DFT results

| Compound | Case | Theory | Remark | Result |
|---|---|---|---|---|
| homogeneous gas-phase protolytic reaction between SiH2I2 and H2O2 producing SiHI2OOH and H2 | - | ωB97M-V//ωB97X-D3(BJ) | this method missed its lab check on activation energies | activation enthalpy ΔH‡ at 298 K for the singlet pathway from isolated reactants 132.8 kJ mol⁻¹ |
| O + Al(C2H5)3 → OH + Al(C2H4)(C2H5)2 (abstraction, gas phase) | - | PW6B95-D3(BJ)//ωB97X-D3(BJ) | the same calculation in ωB97M-V missed its lab check on activation energies; the saddle lies below the separated products | activation enthalpy at 298 K relative to the separated reactants on the triplet surface -171.8 kJ mol⁻¹ |
| vapor-phase protolysis CrO2Cl2 + CH3CH(CH3)OH -> CrO2(CH3CH(CH3)O)Cl + HCl | - | PW6B95-D3(BJ)//ωB97X-D3(BJ) | the same calculation in ωB97M-V missed its lab check on activation energies | activation enthalpy ΔH‡ at 298 K for the singlet pathway from isolated reactants 50.4 kJ mol⁻¹ |
| gas-phase oxidative addition RhCp(CO) + HF → RhHCpF(CO) | - | r2SCAN-D4//ωB97X-D3(BJ) | the same calculation in ωB97M-V missed its lab check on activation energies | activation enthalpy ΔH‡ at 298 K for the singlet pathway from isolated reactants -22.2 kJ mol⁻¹ |
| Cu(iPr-amd) + NH2 → Cu(CH3CH(CH3)NC(CH2)NCH(CH3)CH3) + NH3 in the gas phase | iPr-amd: N,N'-diisopropylacetamidinate | PBE0-D3(BJ)//ωB97X-D3(BJ) | the same calculation in ωB97M-V missed its lab check on activation energies | H(TS) − H(separated reactants) at 298 K on the doublet (S = 1/2) surface -21.1 kJ mol⁻¹ |
| gas-phase formation of InH2(CH3) and SiH3CH3 from InH(CH3)2 and SiH4 via ligand exchange | - | PW6B95-D3(BJ)//ωB97X-D3(BJ) | not checked against measurements | activation enthalpy ΔH‡ at 298 K for the singlet pathway from isolated reactants 118.7 kJ mol⁻¹ |
| gas-phase protolysis Pt(CH3)2(cod) + HN(CH3)2 → Pt(N(CH3)2)(CH3)(cod) + CH4 | cod: 1,5-cyclooctadiene | PBE0-D3(BJ)//ωB97X-D3(BJ) | the same calculation in ωB97M-V missed its lab check on activation energies | activation enthalpy ΔH‡ at 298 K for the singlet pathway from isolated reactants 142.8 kJ mol⁻¹ |
| homogeneous gas-phase protolytic reaction between TiF4 and HBr producing TiBrF3 and HF | - | PW6B95-D3(BJ)//ωB97X-D3(BJ) | the same calculation in ωB97M-V missed its lab check on activation energies | activation enthalpy ΔH‡ at 298 K for the singlet pathway from isolated reactants 52.1 kJ mol⁻¹ |
| gas-phase formation of SiF2(CH2CH3)2 and Zn(C2H5)F from SiF3CH2CH3 and Zn(C2H5)2 via ligand exchange | - | PW6B95-D3(BJ)//ωB97X-D3(BJ) | not checked against measurements | activation enthalpy ΔH‡ at 298 K for the singlet pathway from isolated reactants 93.9 kJ mol⁻¹ |
| gas-phase Cp protonolysis CpTa(CO)4 + HBr → TaBr(CO)4 + CpH | - | PBE0-D3(BJ)//ωB97X-D3(BJ) | the same calculation in ωB97M-V missed its lab check on activation energies | activation enthalpy ΔH‡ at 298 K for the singlet pathway from isolated reactants 128.1 kJ mol⁻¹ |
| protolysis reaction Ga(CH3)3(g) + (CH3)3CNH2(g) → Ga((CH3)3CNH)(CH3)2(g) + CH4(g) | - | PW6B95-D3(BJ)//ωB97X-D3(BJ) | the same calculation in ωB97M-V missed its lab check on activation energies | activation enthalpy ΔH‡ at 298 K for the singlet pathway from isolated reactants 61.8 kJ mol⁻¹ |
| gas-phase addition MoO2Br2 + SiCl(CH3)3 → MoO(Si(CH3)3(O))Br2Cl | - | r2SCAN-D4//ωB97X-D3(BJ) | not checked against measurements | activation enthalpy ΔH‡ at 298 K for the singlet pathway from isolated reactants 81.3 kJ mol⁻¹ |
| homogeneous gas-phase silylation step MoO2Br2 + Si2Cl6 → MoO2(SiCl3)Br + SiBrCl3 | - | PW6B95-D3(BJ)//ωB97X-D3(BJ) | not checked against measurements | activation enthalpy ΔH‡ at 298 K for the singlet pathway from isolated reactants 201.6 kJ mol⁻¹ |
| the gas-phase protolysis IrF6 + CH3SH → Ir(CH3S)F5 + HF | - | PW6B95-D3(BJ)//ωB97X-D3(BJ) | the same calculation in ωB97M-V missed its lab check on activation energies; strong spin-orbit coupling is left out | H(TS) − H(separated reactants) at 298 K on the doublet (S = 1/2) surface 43.4 kJ mol⁻¹ |
| gas-phase abstraction Rh(EtCp)(cod) + H → Rh(cyclo[C(CH2CH2)CHCHCHCH])(cod) + H2 | cod: 1,5-cyclooctadiene | PBE0-D3(BJ)//ωB97X-D3(BJ) | the same calculation in ωB97M-V missed its lab check on activation energies | H(TS) − H(separated reactants) at 298 K on the doublet (S = 1/2) surface 24.1 kJ mol⁻¹ |
| the gas-phase reaction Hf(MeCp)2(CH3)2 + Si(NH2)4 → Hf(MeCp)(CH3)2(NH2) + Si(NH2)3(cyclo[C(CH3)CHCHCHCH]) | second reactant: a molecular model of an amino group; surface modeled: silicon nitride | PW6B95-D3(BJ)//ωB97X-D3(BJ) | not checked against measurements; another of the model's groups binds in the highest saddle, which may lie too low | activation enthalpy ΔH‡ at 298 K for the singlet pathway from isolated reactants 166.9 kJ mol⁻¹ |
| homogeneous gas-phase silylation step NbBr5 + SiH2Cl2 → Nb(SiHCl2)Br4 + HBr | - | r2SCAN-D4//ωB97X-D3(BJ) | not checked against measurements | activation enthalpy ΔH‡ at 298 K for the singlet pathway from isolated reactants 117.4 kJ mol⁻¹ |
| the gas-phase ligand exchange Ni(dmap)2 + AlH3 → NiH(dmap) + AlH2(dmap) | dmap: 1-dimethylamino-2-propoxide | PBE0-D3(BJ)//ωB97X-D3(BJ) | not checked against measurements; the saddle lies below the separated products; spin-contaminated | activation enthalpy ΔH‡ at 298 K for the singlet pathway from isolated reactants -161.6 kJ mol⁻¹ |
| gas-phase reaction CH3CH2NH2 → C2H4 + NH3 | - | r2SCAN+rVV10//PBE0-D3(BJ) | the same calculation in ωB97M-V missed its lab check on main-group barriers | activation enthalpy ΔH‡ at 298 K, one step 270.2 kJ mol⁻¹ |
| gas-phase formation of SiBr3Cl and SiBrCl3 from SiBr4 and SiCl4 via ligand exchange | - | PBE0-D3(BJ)//ωB97X-D3(BJ) | not checked against measurements | activation enthalpy ΔH‡ at 298 K for the singlet pathway from isolated reactants 198.2 kJ mol⁻¹ |
| vapor-phase protolysis CpRh(CH2=CH2)2 + HBr → Rh(C2H4)2Br + CpH | - | ωB97M-V//ωB97X-D3(BJ) | this method missed its lab check on activation energies | activation enthalpy ΔH‡ at 298 K for the singlet pathway from isolated reactants 81.1 kJ mol⁻¹ |
| the gas-phase abstraction IrCl(CO)3 + CH3 → Ir(CO)3 + CH3Cl | - | r2SCAN-D4//ωB97X-D3(BJ) | the same calculation in ωB97M-V missed its lab check on activation energies; strong spin-orbit coupling is left out | H(TS) − H(separated reactants) at 298 K on the doublet (S = 1/2) surface 55.2 kJ mol⁻¹ |
| homogeneous gas-phase protolytic reaction between SiH2I2 and (CH3)3CNH2 producing SiH2INHC(CH3)3 and HI | - | PW6B95-D3(BJ)//ωB97X-D3(BJ) | the same calculation in ωB97M-V missed its lab check on activation energies; the saddle lies below the separated products | activation enthalpy ΔH‡ at 298 K for the singlet pathway from isolated reactants 0.2 kJ mol⁻¹ |
| gas-phase formation of SiH2(CH2CH3)2 and Zn(C2H5)Cl from SiH2ClCH2CH3 and Zn(C2H5)2 via ligand exchange | - | PBE0-D3(BJ)//ωB97X-D3(BJ) | not checked against measurements | activation enthalpy ΔH‡ at 298 K for the singlet pathway from isolated reactants 81.8 kJ mol⁻¹ |